triclinic AgC2S2O6F6 (No. 2), sheet, layer number N = 1 | HSE03 | density of states within about 0.2 eV of the Fermi level 0.105 states/eV per atom
monoclinic Sc2Ta3C4 (scandium tantalum carbide) (No. 12) | MACE-MPA-0 (machine-learned potential) | volume 12.8 Å³/atom
CaTlTeI, sheet | HSE06 (remark: doubtful) | electron affinity 3.46 eV
GaAlSe3 (gallium aluminum selenide), neutral gallium monovacancy (V_Ga) in a sheet, cell size N_atoms = 30 | r2SCAN | net spin moment of the cell 1 μB | largest spin moment on one atom 0.256 μB
rhombohedral Pt-Pd-In compound PtPd3In4 (No. 146) | PBEsol | density of states within about 0.4 eV of the Fermi level 0.298 states/eV per atom
trigonal Mo2CrRuN4 (molybdenum chromium ruthenium nitride) (No. 164) | HISS | density of states within about 0.2 eV of the Fermi level 0.425 states/eV per atom
trigonal Ba2Bi2Se5 (barium bismuth selenide) (No. 164), neutral antisite bismuth on the selenium sublattice (Bi_Se) (next to 6 Ba), cell size N_atoms = 36 | PBEsol+SOC (remark: doubtful: the moment doesn't fit the electron count, so bands are partly filled on this k-mesh) | net spin moment of the cell 0.721 μB | largest spin moment on one atom 0.181 μB | largest orbital moment on one atom, in size 0.116 μB
Ce-Al compound CeAl, (110) film, with a thickness of about 9 Å | PBEsol+SOC | density of states within about 0.2 eV of the Fermi level 3.120 states/eV per atom | largest spin moment on one atom 0.893 μB | largest orbital moment on one atom, in size 0.490 μB
Ba2SnBi2 (P4/mbm) | HSE06 (remark: doubtful) | density of states within about 0.2 eV of the Fermi level 0.384 states/eV per atom
hexagonal SrTa4O11 (strontium tantalum oxide) (No. 182), tantalum-site bismuth (Bi_Ta) (site 1 of 2), site fraction 1/8 | LDA (remark: doubtful: it includes the strain energy of another functional's geometry) | substitution energy 7.77 eV
La4Co2Zn2Cd (P2/m) | MACE-MPA-0 (machine-learned potential) | elastic Debye temperature 201.8 K
HgZn3Se4 (P3m1), (11-20) surface, 10.1 Å film | HISS (remark: doubtful: it includes the strain energy of another functional's geometry) | surface energy 0.26 J/m2